DFT results

Crystal	Case	Functional	Remark	Result
α-quartz SiO2(10-10) with 7.6 vicinal silanols per nm²	etch step (*O)2Si(OH)2 + H2O(g) → (*O)Si(OH)3 + *OH (H2O breaking the Si-O back bond; once the site has reacted with 1 H2O), 1.31 nm² cell	transition-state theory on HSE06-D3(BJ)//r2SCAN+rVV10	r2SCAN+rVV10 missed its lab check on barriers; a higher saddle may lie on the way	log base 10 of the number of barrier crossings per second per open site from the gas at 25 °C and 1 Torr -18.6; log base 10 of the number of barrier crossings per second per open site from the gas at 250 °C and 1 Torr -10.0; log base 10 of the number of barrier crossings per second per open site from the gas at 600 °C and 1 Torr -5.3; log10 of the forward rate constant (s⁻¹) at 25 °C, starting from the adsorbed reactant -17.6; log10 of the forward rate constant (s⁻¹) at 250 °C, starting from the adsorbed reactant -4.8; log10 of the forward rate constant (s⁻¹) at 600 °C, starting from the adsorbed reactant 1.9
otherwise H-terminated Ge(001)-(2×1)	reaction Si2Cl6(g) → SiCl3* + SiCl3* (dissociative adsorption) at the two atoms of one dimer (bare Ge and bare Ge), A = 2.56 nm² per surface cell	transition-state theory on RPBE//r2SCAN+rVV10	r2SCAN+rVV10 missed its lab check on barriers; a higher saddle may lie on the way; a lower path may exist; other bonds change too; this method's largest rise lies between other states	decadic logarithm of the rate per available site in 1/s, from the gas phase over the barrier, at 1 Torr and 300 °C -14.6; decadic logarithm of the rate per available site in 1/s, from the gas phase over the barrier, at 1 Torr and 400 °C -12.4; decadic logarithm of the rate per available site in 1/s, from the gas phase over the barrier, at 1 Torr and 500 °C -10.7
β-Si3N4(0001) with respective NH2 and NH surface densities of 6.0 and 6.0 nm⁻²	reaction N-ZrCl2(NH2)* + NH3 → N-ZrCl(NH2)2* + HCl (co-reactant's ligand exchange; following N-H* + ZrCl4 → N-ZrCl3* + HCl and then N-ZrCl3* + NH3 → N-ZrCl2(NH2)* + HCl; the grafted Zr is bonded to one N and three NH2 of the surface), in-plane supercell area of 1.50 nm²	transition-state theory on r2SCAN+rVV10	this method missed its lab check on barriers; the products lie above the transition state	decadic logarithm of the rate of passage over the barrier (s⁻¹ per empty site) starting from gas at 1 Torr and 100 °C -4.0; decadic logarithm of the rate of passage over the barrier (s⁻¹ per empty site) starting from gas at 1 Torr and 200 °C -2.8; decadic logarithm of the rate of passage over the barrier (s⁻¹ per empty site) starting from gas at 1 Torr and 300 °C -2.0; decadic logarithm of the rate of passage over the barrier (s⁻¹ per empty site) starting from gas at 1 Torr and 400 °C -1.5; log_10 k(100 °C) for barrier crossing by the adsorbed reactant (k in s⁻¹) -0.8; log_10 k(200 °C) for barrier crossing by the adsorbed reactant (k in s⁻¹) 1.7
H/Si(100)-(2×1) with H-Si-Si-H dimers	etch step H2O2(g) → H2O (near the surface, with no covalent bond to it) + O (on a further Si and a further Si), with the surface's Si-Si parted (the first reaction of H2O2 near the Si-Si dimer bond of (*Si)2(*SiH)SiH; biaxially strained by -2%), simulation cell of 1.14 nm²	transition-state theory on RPBE//r2SCAN+rVV10	r2SCAN+rVV10 missed its lab check on barriers; another bond may react more easily	log base 10 of the number of barrier crossings per second per open site from the gas at 25 °C and 1 Torr -12.2; log base 10 of the number of barrier crossings per second per open site from the gas at 250 °C and 1 Torr -6.1; log base 10 of the number of barrier crossings per second per open site from the gas at 600 °C and 1 Torr -2.6